Simulation summary

With r2SCAN-D4//ωB97X-D3(BJ), we obtain for the Cr⁺ + H + 2e⁻ channel of gas-phase CrH electron ionization (remark: not checked against measurements) a thermodynamic threshold energy at 0 K of 9.52 eV.
Calculations on the gas-phase dissociative electron attachment e⁻ + WCp → W⁻ + Cp with ωB97M-V//ωB97X-D3(BJ) (remark: not checked against measurements; a ground state's spin is unsure; a structure keeps a stray imaginary mode) yield a thermodynamic threshold energy at 0 K of 2.32 eV.
With CCSD(T)//ωB97X-D3(BJ), we obtain for the gas-phase DEA reaction IrI₄ + e⁻ → IrI₃ + I⁻ (remark: not checked against measurements; a ground state's spin is unsure) a thermodynamic threshold energy at 0 K of -1.14 eV.
Calculations on the gas-phase dissociative electron attachment e⁻ + HfCp2Me2 → HfCpMe2⁻ + Cp with r2SCAN-D4//ωB97X-D3(BJ) (remark: not checked against measurements) yield a thermodynamic threshold energy at 0 K of 4.01 eV.
With r2SCAN-D4//ωB97X-D3(BJ), we obtain for the gas-phase dissociative ionization e⁻ + ZrMeF → ZrMe⁺ + F + 2 e⁻ (remark: not checked against measurements; a ground state's spin is unsure) a thermodynamic threshold energy at 0 K of 12.95 eV.
Calculations on the gas-phase dissociative ionization e⁻ + SiMe2(NEtMe) → SiMe2 + NEtMe⁺ (rearranged) + 2 e⁻ with CCSD(T)//ωB97X-D3(BJ) (remark: not checked against measurements) yield a thermodynamic threshold energy at 0 K of 8.11 eV.
With ωB97M-V//ωB97X-D3(BJ), we obtain for the gas-phase ion-pair formation e⁻ + SiHEt → SiEt⁺ + H⁻ + e⁻ (remark: not checked against measurements) a thermodynamic threshold energy at 0 K of 9.07 eV.
With CCSD(T)//ωB97X-D3(BJ), we obtain for the gas-phase dissociative ionization e⁻ + Me2S2 → CH3SS + CH3⁺ + 2 e⁻ (parent molecule: dimethyl disulfide) (remark: not checked against measurements) a thermodynamic threshold energy at 0 K of 12.27 eV.
With ωB97M-V//ωB97X-D3(BJ), we obtain for the gas-phase dissociative electron attachment e⁻ + ZnCl(StBu) → Zn(StBu)⁻ + Cl (remark: not checked against measurements) a thermodynamic threshold energy at 0 K of 2.84 eV.
With CCSD(T)//ωB97X-D3(BJ), we obtain for the gas-phase dissociative electron attachment e⁻ + SnClBr → SnCl + Br⁻ (remark: not checked against measurements) a thermodynamic threshold energy at 0 K of 0.07 eV.
Calculations on the gas-phase dissociative electron attachment e⁻ + GeH(OMe)2 → Ge(OMe)2⁻ + H with PBE0-D3(BJ)//ωB97X-D3(BJ) (remark: not checked against measurements) yield a thermodynamic threshold energy at 0 K of 0.80 eV.
Calculations on the CrBr₃⁺ + O + 2e⁻ channel in electron ionization of gaseous CrOBr₃ with CCSD(T)//ωB97X-D3(BJ) (remark: not checked against measurements; some of this molecule's thresholds have a large triples correction; a ground state's spin is unsure) yield a thermodynamic threshold energy at 0 K of 14.14 eV.
Calculations on the gas-phase ion-pair formation e⁻ + GeH(OMe)2 → GeH(OMe)⁻ + OCH3⁺ (rearranged) + e⁻ with PBE0-D3(BJ)//ωB97X-D3(BJ) (remark: not checked against measurements) yield a thermodynamic threshold energy at 0 K of 8.75 eV.
With ωB97M-V//ωB97X-D3(BJ), we obtain for the gas-phase ion-pair formation e⁻ + Ge(O)Me → GeO⁻ + CH3⁺ + e⁻ (remark: not checked against measurements) a thermodynamic threshold energy at 0 K of 10.04 eV.
Calculations on the gas-phase ion-pair formation e⁻ + Co(EtCp)2 → Co(EtCp)⁺ + EtCp⁻ + e⁻ with PBE0-D3(BJ)//ωB97X-D3(BJ) (remark: not checked against measurements) yield a thermodynamic threshold energy at 0 K of 8.40 eV.
With PBE0-D3(BJ)//ωB97X-D3(BJ), we obtain for the gas-phase dissociative ionization e⁻ + Mo(NtBu)2H2 → Mo(NtBu)2H⁺ + H + 2 e⁻ (remark: not checked against measurements) a thermodynamic threshold energy at 0 K of 9.46 eV.
Calculations on the gas-phase DEA reaction BFBr₂ + e⁻ → BBr₂ + F⁻ with r2SCAN-D4//ωB97X-D3(BJ) (remark: not checked against measurements) yield a thermodynamic threshold energy at 0 K of 3.56 eV.
With r2SCAN-D4//ωB97X-D3(BJ), we obtain for the gas-phase ion-pair formation e⁻ + GeH3(NCO) → GeH2(NCO)⁺ + H⁻ + e⁻ (remark: not checked against measurements) a thermodynamic threshold energy at 0 K of 10.61 eV.
Calculations on the gas-phase ion-pair formation e⁻ + CF3CH2CF3 → CF3CHCF3⁺ (rearranged) + H⁻ + e⁻ (parent molecule: 1,1,1,3,3,3-hexafluoropropane) with PBE0-D3(BJ)//ωB97X-D3(BJ) (remark: not checked against measurements) yield a thermodynamic threshold energy at 0 K of 13.08 eV.
Calculations on the I-loss channel forming Ir(CO)⁻ in DEA to gaseous IrI(CO) with PBE0-D3(BJ)//ωB97X-D3(BJ) (remark: not checked against measurements; a ground state's spin is unsure) yield a thermodynamic threshold energy at 0 K of 1.26 eV.
Calculations on the gas-phase dissociative ionization e⁻ + Ta(NtBu)(OH)3 → Ta(NtBu)(OH)2 + OH⁺ + 2 e⁻ with r2SCAN-D4//ωB97X-D3(BJ) (remark: not checked against measurements) yield a thermodynamic threshold energy at 0 K of 18.37 eV.
Calculations on the gas-phase dissociative ionization e⁻ + TiF4(CO) → TiF4 + CO⁺ + 2 e⁻ with B2GP-PLYP-D3(BJ)//ωB97X-D3(BJ) (remark: not checked against measurements) yield a thermodynamic threshold energy at 0 K of 14.18 eV.
Calculations on the reaction RhCl₂(NH₂)(g) + e⁻ → RhCl₂⁻(g) + NH₂⁺(g) + e⁻ with B2GP-PLYP-D3(BJ)//ωB97X-D3(BJ) (remark: not checked against measurements; a ground state's spin is unsure) yield a thermodynamic threshold energy at 0 K of 10.09 eV.
With r2SCAN-D4//ωB97X-D3(BJ), we obtain for the gas-phase EI fragmentation pathway TiCl(NH₂) + e⁻ → Ti(NH₂) + Cl⁺ + 2e⁻ (remark: not checked against measurements) a thermodynamic threshold energy at 0 K of 18.12 eV.